Computed values

PBEsol run on Tl substituting for Au at the Σ7 (321)[-111] symmetric tilt grain boundary in fcc Au, one Tl atom per 0.32 nm² of boundary, pulled along its normal at 0 K with the lateral lattice held, 44-site bicrystal 5.1 Å across at its narrowest with boundaries 12 Å apart, strain counted from the clean bicrystal's length, tension positive finished: normal stress σn (ε = 0%) = -2.4 GPa, normal stress σn (ε = 3%) = 3.0 GPa, normal stress σn (ε = 6%) = 6.2 GPa
PBEsol + spin-orbit coupling + Boltzmann transport run on fcc Ir(111) with 7.8 × 10¹⁴ N atoms/cm², randomly deposited and annealed, mean over 2 configurations, 102 Å² surface unit cell (remark: the same calculation in r2SCAN missed its lab check) finished: diffuse scattering fraction 1 - p (0 for specular scattering) = 0.855, thickness-normalised excess resistivity Δρ·d for one surface of a thick film = 5.33 μΩ cm nm
r2SCAN+rVV10 run on amorphous SiOCN with 11% H (modelled as Si40O40N18C10H14), one H2O molecule, at one cell's lowest site, centred 2.21 Å from the nearest atom of the undisturbed glass, closest contact H to O 1.85 Å, at rest (remark: the glass is a bond-switching model; for the intact gas, which may also react with the glass) finished: net molecular charge (Bader) = -0.02 e, maximum intramolecular bond length d_max = 0.977 Å, largest atomic displacement u_max (glass atoms only) = 0.18 Å, glass deformation energy E_def = 0.07 eV
PBEsol run on wurtzite GaN co-doped with Ca (4.17% of cation sites) and Zr (4.17% of cation sites), stress-free, Ga44Ca2Zr2N48 SQS supercell, one configuration (remark: not checked against measurements) finished: lattice constant a = 3.225 Å, cell parameter c = 5.213 Å
transition-state theory on r2SCAN+rVV10 run on amorphous SiO2 with 4.1 OH per nm², W(CO)6 adsorbed on a full inhibitor layer of (dimethylamino)trimethylsilane (bound by SiMe3(NMe2) + H* → SiC3H9* + C2H7N; 2.8 per nm²), 1.45 nm² cell, gas at 10 Pa (remark: not checked against measurements; one patch of a glass that a learned potential made; the slab has a lower form; with estimated vibrations) finished: log10(equilibrium coverage) of the molecularly adsorbed species at 250 °C, as a fraction of sites and with reactions neglected = -8.2
PBE0-D3(BJ)//ωB97X-D3(BJ) run on gas-phase dissociation WF5(SMe) → WF4(SMe) + F (remark: not checked against measurements) finished: bond dissociation energy (BDE) at 0 K = 4.08 eV
LAK on r2SCAN geometries run on amorphous indium gallium zinc oxide with an atomic ratio of In:Ga:Zn = 5:1:6, In atom (with a share of the trapped electrons; neighbours O at 2.15, 2.18 and 2.18 Å; nearest metal In at 3.07 Å; 2.86 Å from the defect) at interstitial H (charge -1; as a hydroxyl; nearest metals Zn at 2.4 Å, Zn at 2.5 Å, In at 2.5 Å, Zn at 2.5 Å and In at 2.9 Å) (remark: such values missed their lab check, which had only other elements; a learned potential made the glass; metals trap two of the electrons, and in HSE06 such forms are almost never as stable as charge +1; includes a lasting rearrangement of the glass; the sign means little, as η is near 1) finished: ¹¹⁵In quadrupolar coupling constant C_Q = -370 MHz, ηQ = 0.87
r2SCAN with HSE06 band edges run on Pb2ZrTiO6 (R3m, No. 160), Sn_Pb, Wyckoff 3a site with 9 O neighbours, mean distance 2.77 Å, under the most favourable growth conditions, Δμ_Sn = -0.8 eV and Δμ_Pb = 0 eV relative to the elemental phases (remark: not checked against measurements) finished: charge-state +2 formation energy (EF at the VB maximum) = -1.58 eV, charge-state +1 formation energy (EF at the VB maximum) = 0.12 eV, charge-state 0 formation energy (EF at the VB maximum) = 1.12 eV, E_form (EF at midgap) = 1.12 eV
LC-ωPBE-D3(BJ)/SMD//B3LYP-D4 run on aqueous oxidation of the Si-Si bond of Si(OH)-Si at a corner of a ten-atom cage cut from silicon and capped with H, as on a (111) face (a cluster model of silicon) by H2O2, with 3 extra water molecules treated explicitly, 1 mol L⁻¹ etchant, oxidation via a multistep mechanism (remark: this method missed its lab check; in ωB97M-V/SMD it lies below a neighboring minimum, so is no barrier from that side) finished: Gibbs energy of activation for TS1 measured from the separated reactants (Si-O formation and H transfer, 25 °C) = 86.5 kJ/mol
HSE06 (relaxed in HSE06) run on F_O in amorphous In-Ga-Zn-O (In:Ga:Zn = 3:1:2), 3-fold O site, pre-defect distances 1.93/1.94 Å to Zn and 2.05 Å to In (remark: a learned potential made the glass; not checked against measurements; one site in one model) finished: E_CBM - E(1+/1-) = -0.88 eV
PBE0-D3(BJ)//ωB97X-D3(BJ) run on gas-phase dissociative electron attachment e⁻ + acnac → CH3CCHC(O)CH3⁻ + NMe, parent molecule: the neutral radical of the 4-methylamino-3-penten-2-onato ligand (remark: not checked against measurements) finished: thermodynamic threshold (T = 0 K) = 2.70 eV
vdW-DF2 run on O2 on unpassivated, bare Ni(111), coverage 1.20 per nm², reacted: split into 2 × O (on Ni), 1 O-O bond opened (remark: the same calculation in r2SCAN+rVV10 missed its lab check; other products may be lower) finished: adsorption energy of the reacted state relative to the gas-phase molecule (negative if exothermic) = -4.57 eV
LAK on r2SCAN geometries run on amorphous form of InGaZnO4, Ga atom (bonded to 4 O; 3.98 Å from the defect) at interstitial H (charge -1; as H on metal; nearest metals Zn at 1.7 Å, Ga at 1.7 Å, Ga at 3.1 Å, In at 3.4 Å and In at 3.4 Å) (remark: such values missed their lab check; a learned potential made the glass; usually not the lowest form at this charge; includes a lasting rearrangement of the glass) finished: ⁷¹Ga C_Q = 11.3 MHz
transition-state theory on rev-vdW-DF2//r2SCAN+rVV10 run on bare cubic TaN(100), distorted, Mo(CO)6 adsorbed, in-plane cell area 1.54 nm² (remark: not checked against measurements; a structure isn't fully relaxed; its electronic state is in doubt; the ideal slab's distortion is peculiar to this cell) finished: molecular desorption activation energy from the local Arrhenius slope at 250 °C = 2.91 eV, decadic logarithm of the molecular desorption rate constant in s⁻¹ at 150 °C = -12.8, decadic logarithm of the molecular desorption rate constant in s⁻¹ at 250 °C = -6.1, decadic logarithm of the molecular desorption rate constant in s⁻¹ at 350 °C = -1.6, decadic logarithm of the molecular desorption rate constant in s⁻¹ at 450 °C = 1.6
CCSD(T)//ωB97X-D3(BJ) run on MgF(NH2)(g) dissociating to MgF(g) and NH2(g) (remark: not checked against measurements) finished: bond dissociation energy (BDE) at 0 K = 3.57 eV
r2SCAN with HSE06 band edges + a polaron self-interaction correction run on tetragonal BaTiO3 (P4mm), Ga on Ti's site (remark: the perfect host is probably unstable at 0 K; a charge may not be stable; this method missed its lab check on levels) finished: ZPL energy for electron capture by the 0 charge state = 2.94 eV, lattice relaxation energy for electron capture by the 0 charge state = 0.87 eV, mean phonon energy ħω for electron capture at q = 0 = 52 meV, Huang–Rhys factor S (lower bound, electron capture, q = 0) = 16.8, classical electron capture barrier ΔEb (initial charge 0) = 1.22 eV, emission linewidth at room temperature for electron capture by the 0 charge state = 0.57 eV